Relaxed structures from a DFT study of a free-standing (011) film of 12 cation layers cut from non-polar orthorhombic (Pbcn) ZrO2; indexed on a 5.0 × 5.6 × 5.2 Å cell, bare

They can include metastable forms, forms that only their symmetry keeps from distorting, and reference structures, such as a clean host or a free molecule. Many lattices were held, and may come from another functional. Learned potentials proposed many of the starting structures, and made any amorphous part.

A film (48 O and 24 Zr atoms), relaxed in r2SCAN+rVV10:
72
Lattice="5.0287 0 0 0 7.6415 0 0 0 34.2" pbc="T T F"
O 3.439 3.049 7.003
O 1.111 0.091 7.21
O 1.04 4.26 7.269
Zr 4.721 1.713 7.569
Zr 0.12 5.998 7.596
O 3.69 7.601 7.66
Zr 2.427 3.781 8.664
O 3.883 5.148 8.947
O 1.151 2.021 8.96
Zr 2.298 0.253 9.155
O 1.221 6.111 9.263
O 3.674 2.028 9.382
O 3.566 7.193 10.626
O 1.443 3.912 10.657
Zr 4.909 5.715 10.923
O 1.23 0.483 11.033
Zr 0.173 2.279 10.963
O 4.004 3.982 11.383
O 3.94 1.558 12.446
O 1.239 5.853 12.469
Zr 2.591 0.09 12.587
Zr 2.414 4.151 12.704
O 1.273 2.449 12.836
O 3.745 6.031 12.916
O 1.285 0.161 14.219
O 3.693 3.593 14.235
Zr 4.943 2.015 14.396
Zr 0.122 6.104 14.486
O 1.324 4.453 14.62
O 3.811 0.319 14.705
O 1.273 2.121 15.983
O 3.858 5.59 16.01
Zr 2.633 3.984 16.164
Zr 2.423 0.416 16.257
O 1.2 6.44 16.402
O 3.779 2.281 16.456
O 1.266 4.088 17.746
O 3.716 7.57 17.798
Zr 4.94 5.951 17.945
Zr 0.121 2.385 18.035
O 1.346 0.778 18.192
O 3.79 4.247 18.219
O 1.299 6.05 19.497
O 3.844 1.914 19.581
Zr 2.643 0.266 19.714
Zr 2.433 4.354 19.806
O 1.186 2.774 19.965
O 3.804 6.208 19.984
O 1.24 0.337 21.287
O 3.794 3.918 21.363
Zr 4.938 2.218 21.497
Zr 0.086 6.279 21.612
O 3.764 0.515 21.732
O 1.434 4.809 21.756
O 1.499 2.386 22.819
Zr 2.699 4.092 23.237
O 3.76 5.884 23.169
Zr 2.408 0.656 23.28
O 3.968 2.455 23.543
O 1.068 6.816 23.574
O 1.178 4.337 24.819
O 3.755 0.257 24.938
Zr 4.834 6.112 25.046
O 3.684 4.347 25.239
O 1.387 1.221 25.257
Zr 4.957 2.587 25.536
O 1.198 6.408 26.541
Zr 2.656 0.368 26.604
Zr 2.229 4.652 26.633
O 3.572 2.109 26.933
O 3.649 6.274 26.991
O 0.938 3.324 27.197

A film (48 O and 24 Zr atoms), relaxed in r2SCAN+rVV10:
72
Lattice="5.0287 0 0 0 7.6415 0 0 0 36.7" pbc="T T F"
O 1.098 2.087 6.975
O 3.922 4.85 7.335
Zr 2.538 3.405 7.467
O 1.04 6.953 8.061
Zr 0.26 1.069 8.495
O 3.599 2.372 8.703
Zr 4.95 5.548 8.896
O 1.47 4.033 8.989
O 3.867 7.28 9.384
O 1.375 1.392 10.111
O 3.9 4.694 10.565
Zr 2.566 3.197 10.657
O 1.141 6 10.823
Zr 2.538 7.461 10.892
O 3.645 1.65 11.407
O 1.145 3.425 12.058
Zr 0.003 5.291 12.374
O 3.636 6.763 12.514
O 1.348 0.386 12.741
Zr 5.022 1.884 12.886
O 3.825 3.755 13.176
O 1.327 5.491 13.931
Zr 2.488 7.334 14.326
O 3.852 1.212 14.449
O 1.12 2.454 14.67
Zr 2.499 3.967 14.722
O 3.632 5.805 15.151
O 1.13 7.562 15.836
Zr 5.01 1.769 16.276
O 3.645 3.286 16.321
O 1.344 4.504 16.553
Zr 5.014 6.023 16.639
O 3.868 0.228 17.059
O 1.347 1.974 17.774
Zr 2.507 3.839 18.135
O 3.872 5.348 18.244
O 1.143 6.572 18.458
Zr 2.51 0.437 18.567
O 3.669 2.302 18.929
O 1.148 4.05 19.641
Zr 0.003 5.895 20.064
O 3.672 7.413 20.15
O 1.372 0.989 20.382
Zr 0.009 2.507 20.424
O 3.887 4.356 20.867
O 1.384 6.114 21.553
Zr 2.519 0.31 21.981
O 3.898 1.821 22.03
O 1.166 3.064 22.251
Zr 2.529 4.585 22.378
O 3.69 6.426 22.769
O 1.196 0.522 23.533
Zr 5.023 2.393 23.813
O 3.667 3.889 23.963
O 1.379 5.153 24.189
Zr 5.012 6.625 24.328
O 3.87 0.851 24.639
O 1.367 2.628 25.294
Zr 2.473 4.455 25.815
O 3.869 5.919 25.875
Zr 2.443 1.076 26.034
O 1.11 7.221 26.138
O 3.633 2.881 26.592
O 1.141 4.638 27.32
O 3.535 0.242 27.708
Zr 0.056 6.37 27.807
O 1.405 1.903 27.992
Zr 4.747 3.206 28.207
O 3.963 4.964 28.635
Zr 2.466 0.872 29.228
O 1.083 7.069 29.367
O 3.905 2.189 29.725
